Calculated properties

When a Ga atom (bonded to 4 O; 3.16 Å from the defect) at an O vacancy holding one H (charge +1; as H on metal; the missing O was bonded to 2 In, 1 Ga and 1 Zn; nearest metals Ga at 1.7 Å, Zn at 2.0 Å, In at 2.6 Å, In at 2.9 Å and Ga at 3.2 Å) in amorphous InGaZnO4 of low density (5.53 g/cm³) is calculated with LAK on r2SCAN geometries (remark: such values missed their lab check; a learned potential made the glass), the quadrupole coupling C_Q of ⁷¹Ga is -27.6 MHz.
When a full inhibitor layer of butyltrihydroxysilane (bound by Si(nBu)(OH)3 → SiC4H11O3* + ½ H2) on pristine Mo(110) (surface cell area 1.54 nm², 5.2 molecules nm⁻²) is calculated with optB88-vdW//r2SCAN+rVV10 (remark: r2SCAN+rVV10 missed its lab check on layers' densities and losses; its electronic state is in doubt; other bonds change too), the reaction energy of putting back the most weakly held molecule is -1.03 eV.
We ran ωB97M-V//ωB97X-D3(BJ) on gaseous AsH2(NCO) (name: (isocyanato)arsine) and found that its As 4p share of the extra electron's orbital in the relaxed anion is 74 %, its N 2p share of the extra electron's orbital in the relaxed anion is 12 %, its O 2p share of the extra electron's orbital in the relaxed anion is 5 % and its root-mean-square radius of the extra electron's orbital in the relaxed anion is 2.1 Å.
We ran HSE06 on an N vacancy near the interface of Si3N4 on polar GaN surfaces (in GaN, 3.3 Å from interface 2 (GaN (000-1), N face, against Si3N4), 4 Ga neighbours) (remark: one site in one model; a metastable level; this method missed its lab check) and found that its vertical level above valence band of GaN (charge +2 to +1) is 1.58 eV, its relaxation energy after the vertical transition (charge +2 to +1) is 0.95 eV and its mass-weighted displacement ΔQ between the charge states (+2/+1) is 3.5 amu^½ Å.
When CH3OH* → CH3* + OH* on Si-terminated tetragonal MoSi2(112) is calculated with r2SCAN+rVV10//rev-vdW-DF2 (remark: not checked against measurements), the reaction energy (each species adsorbed separately) is -2.37 eV.
We ran HSE06 (partly with r2SCAN force constants) + T-matrix and Boltzmann transport on Ga-site B (BGa) in β-Ga2O3 (neutral, B off-center at the tetrahedral Ga site, defect concentration 1 × 10²⁰ cm⁻³) (remark: the same calculation in r2SCAN missed its lab check; the longest shear waves are probably too slow) and found that its mean phonon-defect scattering rate from the mass change alone (1 THz) is 0.052 ns⁻¹.
When a lone S ad-atom directly on TiN(100), with no layer in between is calculated with r2SCAN+rVV10 (remark: this method missed its lab check on barriers; the program warned about an electronic state), the hopping diffusion barrier in the easiest direction is 0.257 eV.
When the gas-phase reaction La(SiH3)3 → La(SiH3)2 + SiH3 is calculated with a collision-limit estimate on PBE0-D3(BJ) (remark: not checked against measurements), the log10 of an upper bound on the high-pressure rate constant in s⁻¹ (200 °C) is -7.4, the log10 of an upper bound on the high-pressure rate constant in s⁻¹ (300 °C) is -3.1 and the log10 of an upper bound on the high-pressure rate constant in s⁻¹ (400 °C) is -0.1.
When B-site Mg (MgB) in zinc-blende BN (net charge -1 per defect, number density 1 x 10^20/cm^3, scattering by free charge carriers excluded) is calculated with PBEsol (partly with r2SCAN force constants) + T-matrix and Boltzmann transport (remark: the same calculation in r2SCAN missed its lab check on dopants that give free carriers), the lattice thermal conductivity at 300 K (with only the defect's mass change) is 614 W/(m K).
We ran r2SCAN on the bcc Mo(110) / about 4 Å of melt-quenched Mo2O5 / bcc Mo(110) junction (mean of 3 small samples, listed from the bottom up, close-packed rows parallel) (remark: this method missed its lab check; a learned potential made the glass; the film has reacted with the leads) and found that its rigid work of separation (at the weakest rigid cut) is 3.07 J/m² and its relaxed work of separation (at the weakest rigid cut) is 1.17 J/m².
We ran r2SCAN+rVV10 on a surface O atom (bonded to 3 Hf, and to C of the adsorbate; 1.5 Å below the adsorbate-free surface's top heavy atom) beside intact adsorbed CO2 on hydroxylated monoclinic HfO2(-111) surface (2.3 terminal OH/nm², 2.3 bridging OH/nm²) (at a coverage of 0.76/nm²) (remark: at best metastable, as a reacted form is lower) and found that its shortest bond length O-Hf is 2.23 Å, its longest bond length O-Hf is 2.35 Å and its bond length O-C (to the adsorbate) is 1.37 Å.
We ran PBEsol on a Ni monomer on W(100) (remark: the same calculation in r2SCAN+rVV10 missed its lab check on metal adatoms) and found that its adsorption energy from the free atom (negative if bound) is -5.903 eV.
We ran TASK on r2SCAN geometries on thallium-doped In2O3 (Ia-3) containing 9.5×10²⁰ cm⁻³ of substitutional Tl_In (3.12% of that sublattice) (periodically repeated neutral dopants, site with 6 O neighbors and point symmetry 2, r2SCAN lattice constants of the pristine host, no SOC) (remark: the same calculation in HSE06 missed its lab check; another form is close in energy, and other methods may prefer it; other states lie between the host-like edges) and found that its computed change in the band gap on doping (between the host-like band edges) is -0.132 eV.
When TiBr4 adsorbed on amorphous Si3N4 with 4.3×10¹⁴ cm⁻² NH2 and 4.3×10¹⁴ cm⁻² NH (1.16 nm² surface unit cell) is calculated with transition-state theory on r2SCAN+rVV10 (remark: not checked against measurements; includes a surface proton's move; one patch of a glass that a learned potential made; the slab has a lower form), the Arrhenius activation energy of molecular desorption (250 °C) is 1.65 eV, the log10 of the prefactor of molecular desorption in s⁻¹ (250 °C) is 17.7, the log10 of the rate constant of molecular desorption in s⁻¹ (150 °C) is -1.9, the log10 of the rate constant of molecular desorption in s⁻¹ (250 °C) is 1.9, the log10 of the rate constant of molecular desorption in s⁻¹ (350 °C) is 4.4 and the log10 of the rate constant of molecular desorption in s⁻¹ (450 °C) is 6.2.
We ran PBE0-D3(BJ)//ωB97X-D3(BJ) on the appearance of O⁺ from gaseous TiOI under electron impact (co-products: TiI + 2 e⁻) (remark: not checked against measurements) and found that its thermochemical threshold energy at 0 K is 20.65 eV.
When a single Co adatom on monolayer MoTe2 is calculated with r2SCAN+rVV10 (remark: this method missed its lab check on barriers; the adatom is metastable, as it's lower once it enters or rearranges the surface; assumes that the spin changes freely along the path), the hopping diffusion barrier in the easiest direction is 0.667 eV.